| Crystal | System | Functional | Remark | Result |
|---|---|---|---|---|
| gas-phase reaction AsCl2(SMe) → AsCl2 + SMe | - | PBE0-D3(BJ) | - | reactant As-S distance to the leaving group 2.209 Å; total Wiberg-Mayer bond order to the leaving ligand 1.05; relaxed bond stiffness (inverse compliance) of the bond being cleaved 202 N/m; net Bader charge on the leaving group in the reactant -0.22 e; electronic bond dissociation energy without fragment relaxation 254 kJ/mol |
| N-covered Ru(0001) at a coverage of 15.9 N atoms/nm², starting from the clean surface | 0.76 nm² supercell | r2SCAN+rVV10 | a rebuilt layer, which a real surface needn't reach; this method missed its lab check on level shifts | surface work function 5.64 eV; ΔWF vs. unmodified surface 0.56 eV |